Q: What does r2SCAN+rVV10//rev-vdW-DF2 give for the decomposition of Al(CH3)3Cl* to Al(CH3)3* + Cl* over aluminum-terminated Al3Ta(110) with preadsorbed carbon (8.6 atoms/nm²) (1.4 nm² cell) (remark: the same calculation in rev-vdW-DF2 missed its lab check on clean surfaces' barriers; the layer has a lower arrangement that the search missed; the surface itself rearranges; counts from the reactant's rearranged layer; may include a further rebuilding of the surface; the clean surface's value is doubtful)?
A: The difference in gas-referenced transition-state energy between the covered and clean surfaces (covered − clean) is -1.01 eV.

Q: What does HSE06 on r2SCAN geometries give for an O atom (bonded to 4 In; 2.99 Å from the defect) (the higher in coupling of 2 such) at an O vacancy with one H 2.8 Å away (charge -1; as H on metal; the missing O was bonded to 2 In and 1 Zn; the metals nearest to the vacant site are In at 1.8 Å, Zn at 1.9 Å, In at 2.5 Å, Zn at 2.7 Å and In at 3.6 Å) in amorphous In-Zn-O with In:Zn = 5:1 (remark: such values missed their lab check; a learned potential made the glass; it may ionize in a larger cell; metals trap two of the electrons, and in HSE06 such forms are almost never as stable as charge +1)?
A: The nuclear quadrupole coupling constant C_Q of ¹⁷O is 2.44 MHz.

Q: What does r2SCAN give for an O atom (bonded to 1 In and 2 Ga at 1.85 to 2.08 Å) in In-Ga-Zn oxide (amorphous, 1:4:1 metal atomic ratio) (defect-free, quenched sample 3) (remark: such values missed their lab check; a learned potential made the glass)?
A: The nuclear quadrupole coupling constant C_Q of ¹⁷O is 4.16 MHz and the asymmetry η_Q of the quadrupole coupling tensor is 0.50.

Q: What does HSE06 give for an O monovacancy near the interface of ZnO(11-20) capped with amorphous Al2O3 (5.5 Å into the ZnO from interface 1, at a site bonded to 4 Zn, Fermi level at the VBM of ZnO, against O2 molecules) (remark: one site in one model; not checked against measurements)?
A: The formation energy for a defect charge of +2 is 0.64 eV, the formation energy for a defect charge of +1 is 2.53 eV and the formation energy for a defect charge of 0 is 3.90 eV.

Q: What does r2SCAN give for the (01-12) surface of WC [P-6m2] (WC-type structure, 16.1 Å slab, relaxed in the 1×1 cell, cut between atomic planes 0.41 Å apart, with C outermost on one side and W on the other, on the side cut with W outermost, for the C atom 0.69 Å below the outermost atom) (remark: r2SCAN probably overstates the clean faces' magnetism)?
A: The out-of-plane displacement Δz from the bulk site (positive outward) is -0.02 angstrom, the in-plane shift Δr_∥ from the bulk lattice site is 0.03 angstrom, the net Bader charge is -1.41 e, the minimum C-W distance is 2.155 angstrom and the local magnetic moment is 0.02 Bohr magnetons.

Task: estimate the r2SCAN+rVV10 result for the band of the Si-O stretch of OH bonded to Si (mixed with the bend of OH bonded to Si; motion of the slab's own bonds; the lower in wavenumber of 2 such; 3 modes per cell) at the reacting site before the step O-HfCl3* + glycol → O-HfCl2(OCH2CH2OH)* + HCl (earlier: HfCl4 binds at O-H and loses Cl as HCl) on SiO2(101) (α-cristobalite, 4.9 single silanols/nm²) (1.6 nm² cell) (remark: not checked against measurements).
Answer: I_IR per cell (E ⊥ surface) 210 km/mol

Task: estimate the HSE06 result for N on O's site next to N on O's site in monoclinic ZrO2 [P21/c] (charge +2, spin 1, on the O site with 3 Zr at a mean 2.09 Å and the O site with 3 Zr at a mean 2.09 Å, about C1 symmetry, nucleus: Zr with 5 O at 2.03 to 2.17 Å and 2 N at 2.23 to 2.38 Å, 2.23 Å from the atom with the most spin) (remark: the ground state is unsure; the sign means little, as η is near 1).
Answer: ⁹¹Zr nuclear quadrupole coupling constant (NQCC) 40.9 MHz and asymmetry of the EFG tensor 0.95

Task: estimate the rev-vdW-DF2//r2SCAN+rVV10 result for the etch step (*Si)2(*SiF)SiF + CF2(g) → (*Si)(*SiF)SiF-CF2-*Si (CF2 inserting into the Si-Si back bond) on F/Si(100)-(2×1) with F-Si-Si-F dimers (1.18 nm² cell) (remark: not checked against measurements).
Answer: E_ads of the reactant (negative if bound) -0.25 eV and product energy relative to the separated reactants -1.65 eV

Task: estimate the ωB97M-V/SMD//B3LYP-D4 result for the Ge–Si bond oxidation reaction between GeH(SiH3)(OH)-SiH3 (cluster representation of SiGe) and the aqueous H2O2/NH3 system (3 further explicit waters, etchant at 1 mol/L, its parts already together, multistep oxidation) (remark: this method missed its lab check; ωB97M-V's barriers for Ge and SiGe are far above those from measured etch rates).
Answer: largest free energy barrier at 25 °C measured from the reactants or any preceding minimum 65.8 kJ mol⁻¹ and log10(k_Eyring/s⁻¹) per bond at 25 °C with 1 mol/L pre-associated etchant 1.3

Task: estimate the PBE0-D4//rev-vdW-DF2 result for solid Os(C12H13)(C5Me5) (C12H13 has SMILES CC1(C)C=CC=C2C=CC=C[C-]21) (molecular crystal, space group P21/c, 4 formula units per primitive cell, hypothetical packing copied from the Ru analogue) (remark: the same calculation in rev-vdW-DF2 missed its lab check on differences between like compounds).
Answer: static sublimation energy without vibrational contributions 99.9 kJ mol⁻¹, sublimation enthalpy at 298 K from the static energy with a −2RT correction 95.0 kJ mol⁻¹ and DFT-D4 dispersion term in the electronic sublimation energy 121.1 kJ mol⁻¹

Q: What does PBEsol give for 16-formula-unit rock-salt MgO supercell with 2 Y_Mg and 1 V_Mg (lowest arrangement found, stress-free, space group C2) (remark: not checked against measurements)?
A: The min. optical phonon freq. at Γ (31 atoms/cell, no NAC) is 141 cm-1 and the highest optical phonon frequency at q = 0 (31-atom cell, no non-analytical correction) is 644 cm-1.

Task: estimate the r2SCAN+rVV10 result for the layered Ruddlesden-Popper perovskite Ca4Hf3O10 ((001) film at 0% biaxial strain, space group P21/c) (remark: not checked against measurements; the Ruddlesden-Popper cell can't hold tilts that may lower it).
Answer: total-energy difference (strained minus stress-free cell) 42.0 meV per formula unit and mean in-plane stress σ_∥ (tension positive) -0.1 GPa

Task: estimate the r2SCAN result for substitutional F on the O site paired with substitutional Ge on the Y site (F_O–Ge_Y) in bixbyite Y2O3 (charge -2, on the Y site with 6 O at 2.25 to 2.33 Å).
Answer: Bader partial charge q on one yttrium atom lying 2.4 Å from the defect center 2.15 e, Y Bader charge averaged over 2 atoms located 2.7 Å from the center of the defect 2.21 e, Bader partial charge q on one oxygen atom lying 2.9 Å from the defect center -1.41 e, O Bader charge averaged over 4 atoms located 3.1 Å from the center of the defect -1.46 e, Bader partial charge q on one oxygen atom lying 3.2 Å from the defect center -1.41 e and Bader partial charge q on one oxygen atom lying 3.4 Å from the defect center -1.47 e

Task: estimate the r2SCAN on HSE06 geometries result for substitutional Zr on the Al site paired with a vacant N site (Zr_Al–Va_N) in w-AlN (charge 0, spin 1, about Cs symmetry, nucleus: Al with 4 N at 1.88 to 1.90 Å, 3.31 Å from the atom with the most spin, mean of 2 alike).
Answer: net unpaired spin inside the atomic Voronoi polyhedron 0.003 electrons

Q: What does transition-state theory on PBEsol give for an isolated Pt adatom at the A-type step (square microfacet) of Pd(111) (remark: the same calculation in r2SCAN+rVV10 missed its lab check on barriers; the adatom is metastable, as it's lower once it enters or rearranges the surface)?
A: The hopping rate per path along the step edge, at its foot, at 25 °C is 7.8 s⁻¹, the hopping rate per path along the step edge, at its foot, at 100 °C is 1600 s⁻¹, the hopping rate per path along the step edge, at its foot, at 250 °C is 730000 s⁻¹ and the hopping rate per path along the step edge, at its foot, at 400 °C is 2.1e+07 s⁻¹.

Task: estimate the r2SCAN on r2SCAN+rVV10 geometries result for the reaction Ge-Ge + HCl → Ge-Cl + H-Ge of one molecule with one Ge-Ge bond in amorphous GeSe (at one 2.58 Å bond picked for a low transition state, with the attacked Ge bonded to 3 Se and 1 Ge, and the leaving Ge to 1 Se and 2 Ge at angles of 93° and 97° to the bond) (remark: not checked against measurements; a learned potential made the glass).
Answer: initial-state energy (molecule next to the bond) referenced to the free gas and the bare glass 0.61 eV

Q: What does LAK ΔSCF on r2SCAN geometries give for a random atom in amorphous Ga-Zn-O with Ga:Zn = 1:2 (defect-free) (remark: not checked against measurements; a learned potential made the glass)?
A: The ΔE_B(O 1s) relative to the O average in the defect-free film (mean of the 6 sites coordinated to 4 Zn) is -0.12 eV, the average Zn 2p chemical shift from the mean zinc binding energy in the defect-free film (14 sites) is 0.11 eV, the Zn 2p chemical shift with respect to the average Zn 2p binding energy in the defect-free film, lowest of 14 sites is -0.58 eV, the highest of 14 site-resolved zinc 2p binding-energy shifts, with the zinc mean in the defect-free film taken as zero is 0.58 eV, the site-to-site variation (1σ) in the Zn 2p core-level shift across 14 sites is 0.28 eV and the ΔE_B(Zn 2p) relative to the Zn average in the defect-free film (mean of the 9 sites coordinated to 4 O) is 0.08 eV.

Task: estimate the HSE06 result for substitutional Be on the Hf site (Be_Hf) in baddeleyite-type HfO2 (charge -1, spin 1/2, about C1 symmetry, nucleus: Be with 3 O at 1.53 to 1.57 Å and 1 Hf at 2.59 Å, part of the defect, 3.21 Å from the atom with the most spin) (remark: this charge is never the stable one).
Answer: ⁹Be hyperfine eigenvalue with the smallest magnitude 0.38 MHz, principal ⁹Be hyperfine coupling of middle magnitude -0.39 MHz and ⁹Be hyperfine eigenvalue with the largest magnitude 0.44 MHz

Q: What does HSE06 give for O_i point defect near the interface of a-Al2O3 on a-In3GaZn2O8 (5.0 Å into the amorphous Al2O3 from interface 2, bonded to 2 Al + 1 O at charge 0, bonded to 3 Al at charge -2) (remark: one site in one model; shallow levels aren't counted; its depth differs with its charge)?
A: The stable charge state at the a-In3GaZn2O8 VBM is 0.00 e and the equilibrium defect charge in the n-type limit, E_F = E_C of amorphous In3GaZn2O8 is -2 e.

Q: What does PBEsol on r2SCAN geometries give for amorphous TiB2 with one added Hf atom (relaxed from the largest voids, mean over sites) (remark: not checked against measurements; a learned potential made the glass; the glass settled further at some sites)?
A: The dissolution energy relative to bulk Hf is -1.40 eV.

Q: What does r2SCAN give for W on Al's site in Mo3Al [Pm-3n] (rich limits set by the pure elements or spontaneous vacancies, ignoring other compounds) (remark: not checked against measurements)?
A: The heat of solution of bulk tungsten at the Mo-rich limit is 0.86 eV and the heat of solution of bulk tungsten at the Al-rich limit is 1.89 eV.

Task: estimate the HSE06 at r2SCAN's lattice result for N on O's site next to N on O's site in hexagonal La2O3 [P-3m1] (charge +2, at a 6-fold site of O and a 4-fold site of O, Cs symmetry).
Answer: N–N bond length at the defect 1.253 angstrom

Task: estimate the PBEsol result for randomly placed Si vacancies in CoSi2 [Fm-3m] (12.1 per 100 lattice sites, or 18% of the Si sites, begun with parallel moments) (remark: the lattice partly rebuilt itself on relaxing; a cell changed shape, which a film might not allow; not fully relaxed).
Answer: typical Co–Co nearest-neighbor distance 2.76 angstrom, typical separation of Co from its nearest Si neighbour 2.23 angstrom and typical Si–Si nearest-neighbor distance 2.48 angstrom

Q: What does r2SCAN give for the fcc Cu Σ19(331)[1-10] STGB containing a solute Zn atom (one solute atom per 1.11 nm²) (remark: only its sign was checked against measurements)?
A: The Rice-Wang change in cleavage work per impurity atom (negative when embrittling), impurity at its minimum-energy site on either cleaved surface is -0.23 eV and the change in work of separation per unit area (solute at its most stable site on either fracture surface) is -0.03 J/m2.